| crystal | symmetry | theory | cell volume per atom [A^3/atom] |
|---|---|---|---|
| monoclinic ordered K₀.₄Na₀.₆At | C2/m | r²SCAN+rVV10 | 40.9 |